{"compound": "Li2BaSiO4", "space_group": "No. 185", "method": "r2SCAN", "stiffness matrix element C11 [GPa]": 139, "stiffness matrix element C12 [GPa]": 58.7, "stiffness matrix element C13 [GPa]": 57.3, "stiffness matrix element C33 [GPa]": 116, "stiffness matrix element C44 [GPa]": 48.2}
{"compound": "Li2TeO3", "space_group": "No. 15", "system": "calculated at 300 K", "method": "r2SCAN+rVV10", "median speed of heat-carrying phonons along the lowest-κ direction [km/s]": 1.3, "median lifetime of phonons carrying heat along the worst-conducting direction [ps]": 19}